Computed values

SevenNet-l3i5 (machine-learned potential) predicts that PdSeO4 in C2/c (+3.6% uniaxial strain along [100], other dimensions held) has a strain-induced change in total energy of 3.081 meV atom⁻¹ and a σ_uniaxial (tensile > 0) of 1.622 GPa.

EAM (force field) predicts that Cu3Ag5 in P4/mmm (+1.5% uniaxial strain along [110], other dimensions held) has a strain-induced change in total energy of 1.559 meV atom⁻¹ and a σ_uniaxial (tensile > 0) of 2.181 GPa.

r²SCAN gives Fr4Na4Te3Se in I4mm (+3% uniaxial strain along [110], other dimensions held) a strain-induced change in total energy of 3.129 meV atom⁻¹ and a σ_uniaxial (tensile > 0) of 0.819 GPa.

CHGNet 0.3.0 (machine-learned potential) gives VAlO4 in F-43m (+2% biaxial strain in the (001) plane) a strain-induced change in total energy of 2.682 meV atom⁻¹ and an average of the two in-plane principal stresses (tension taken as positive) of 1.011 GPa.

DFT-LDA gives beta-As2Te3 in R-3m (-3% uniaxial strain along [0001]) a strain-induced change in total energy of 3.049 meV atom⁻¹ and a σ_uniaxial (tensile > 0) of -1.209 GPa.

r²SCAN+rVV10 predicts that Al3InP3Sb in Pmm2 (+3% biaxial strain in the (001) plane) has a strain-induced change in total energy of 13.88 meV atom⁻¹ and an average of the two in-plane principal stresses (tension taken as positive) of 3.062 GPa.

GGA-PBEsol gives rocksalt CdS (+1% uniaxial strain along [110], other dimensions held) a strain-induced change in total energy of 0.767 meV atom⁻¹ and a σ_uniaxial (tensile > 0) of 1.286 GPa.

r²SCAN predicts that SnIrTe in P21/c (-4.5% biaxial strain in the (001) plane) (remark: doubtful: two programs disagree under PBEsol) has a strain-induced change in total energy of 83.64 meV atom⁻¹.

PET-OMat-S (machine-learned potential) predicts that Al2AgCuCo4 in Cmmm (+1.5% biaxial strain in the (001) plane) has a strain-induced change in total energy of 3.338 meV atom⁻¹ and an average of the two in-plane principal stresses (tension taken as positive) of 2.903 GPa.

r²SCAN predicts that ZnIn4N4S in R3m (+2% biaxial strain in the (0001) plane) has a strain-induced change in total energy of 10.09 meV atom⁻¹ and an average of the two in-plane principal stresses (tension taken as positive) of 4.838 GPa.

GGA-PBEsol gives NaYIn2Br6 in R3 (+3.6% shear strain between [0001] and [11-20]) a strain-induced change in total energy of 0.848 meV atom⁻¹ and a shearing stress of 0.223 GPa.

r²SCAN gives NaKCsSb in P-3m1 (-4.5% uniaxial strain along [11-20]) a strain-induced change in total energy of 7.080 meV atom⁻¹ and a σ_uniaxial (tensile > 0) of -1.230 GPa.